cubic gallium(III) arsenide, gallium-on-arsenic antisite defect paired with sulfur on the arsenic site, charge 0, spin 1/2, about C1 symmetry, nucleus: Ga with 3 As at 2.44 to 2.48 Å and 1 Ga at 2.52 Å, 2.52 Å from the atom with the most spin; r²SCAN on HSE06 geometries (remark: sensitive to the k-mesh; the isotropic part lacks core polarization; in a test radical the isotropic part was over 25% off the all-electron value); gallium-69 contact hyperfine constant: 388 MHz; ⁶⁹Ga anisotropic hyperfine parameter b (A∥ = a + 2b): 61.4 MHz
amorphous InZnO_x (In/Zn = 1/2), Zn atom (bonded to 4 O; 2.75 Å from the defect) at an O vacancy (charge +2; the missing O was bonded to 1 In and 3 Zn; nearest metals Zn at 2.3 Å, In at 2.4 Å, Zn at 2.8 Å, Zn at 2.9 Å and Zn at 3.0 Å); r²SCAN (remark: such values missed their lab check; a learned potential made the glass); ⁶⁷Zn quadrupolar coupling constant C_Q: 42.8 MHz; quadrupolar asymmetry: 0.47
free-standing defect-free h-BN monolayer with one Mn adatom, at 6% biaxial tensile strain; rev-vdW-DF2 on r²SCAN+rVV10 geometries (remark: the same calculation in r2SCAN+rVV10 missed its lab check); binding strength at the deepest site, measured from the isolated atom (positive if bound): 0.16 eV; penetration transition-state energy vs. free atom: 2.54 eV
reduced-density amorphous InGaZnO4 (ρ = 4.75 g cm⁻³), Ga atom (neighbours O at 1.79, 1.82, 1.83 and 1.85 Å; nearest metal Ga at 2.91 Å; 4.41 Å from the defect) at an O vacancy holding one H (charge 0; as H on metal; the missing O was bonded to 2 In and 1 Ga; nearest metals Ga at 1.8 Å, In at 2.3 Å, Zn at 2.9 Å, In at 3.0 Å and Ga at 3.1 Å); HSE06 on r²SCAN geometries (remark: not checked against measurements; a learned potential made the glass; this method's Ga and In couplings were 30 to 70% too small in two measured radicals; the isotropic part lacks core polarization; this form is never the stable one in HSE06); ⁶⁹Ga isotropic hyperfine coupling constant: 66.6 MHz; ⁶⁹Ga principal hyperfine coupling (smallest in magnitude): 62.5 MHz; intermediate-magnitude principal component of the gallium-69 hyperfine interaction: 62.8 MHz; gallium-69 principal hyperfine parameter A of largest magnitude: 74.6 MHz
hydroxylated monoclinic HfO2(001) surface (7.6 bridging OH/nm²), surface Hf atom (bonded to 6 O, and to O of the adsorbate; 1.1 Å below the adsorbate-free surface's top heavy atom) beside adsorbed atomic O, adsorbate coverage of 0.95 per nm²; HSE06 ΔSCF on r²SCAN+rVV10 geometries (remark: its lab check passed, but had no case like this; its calibration, in a metal, may not carry over; less sure for a transition metal in a compound); Hf 4f7/2 binding energy (referenced to the vacuum level of the adsorbate-free surface, calibrated to one measured line): 21.53 eV
cleavage of the Al–P bond by aqueous OH⁻ in the Al(OH)2(H2O)-PH2 cluster model of AlP, explicit solvation by 3 extra waters, 1 molar etchant, hydrolytic mechanism; PBE0-D3(BJ)/SMD//B3LYP-D4 (remark: this method missed its lab check; includes the metal's uptake of water; the metal may hold too few waters); ΔG of the reactant complex vs. separated reactants (25 °C): -68.0 kJ mol⁻¹; relative Gibbs free energy of TS1 vs. separated reactants (Al–P cleavage, 25 °C): -32.8 kJ mol⁻¹; Gibbs energy of the intermediate relative to the separated reactants, with the bond broken and no new group other than water on the metal, 25 °C: -58.0 kJ mol⁻¹; relative Gibbs energy of the post-reaction complex (25 °C, separated reactants as zero): -127.5 kJ mol⁻¹
wet-chemical Ge-H bond oxidation by aqueous H2O2 in a Ge(SiH3)2(OH)-H cluster representing SiGe, 3 more waters included explicitly, 1 mol dm⁻³ etchant, oxidation proceeds stepwise; ωB97M-V/C-PCM//B3LYP-D4 (remark: this method missed its lab check); ΔG of the reactant complex vs. separated reactants (25 °C): 18.8 kJ mol⁻¹; Gibbs free energy of the first transition state (Ge-O bond formation and 3 H transfers) relative to the separated reactants at 25 °C: 110.6 kJ mol⁻¹; free energy ΔG of the reaction intermediate referenced to infinitely separated reactants (adduct, 25 °C): 98.2 kJ mol⁻¹; relative Gibbs energy of the post-reaction complex (25 °C, separated reactants as zero): -363.8 kJ mol⁻¹
undercoordinated As atom with a dangling bond and back bonds to two Ga and one In near the interface between Al2O3 and (110) In0.5Ga0.5As, 1.0 Å into the In0.5Ga0.5As from interface 1, the upper (110) face of In0.5Ga0.5As against Al2O3, total charge 0, reaction: among the atoms of As• + HCl, a step that breaks As-Ga, Al-O, Al-O, Al-O, Al-Cl and O-H and forms As-Cl, Ga-O, Al-O, Al-H, O-Al, Al-O and Al-H; LC-ωPBE (remark: one path at one site in one model; a more direct path may be much lower; may include a change elsewhere in the stack; the reactants have a lower arrangement; not checked against measurements); activation barrier in the forward direction: 3.31 eV